Computed values

[r2SCAN, of the electrons alone, at long wavelengths] Rb3TbF6 in I4/m: refractive index = 1.416, birefringence = 0.012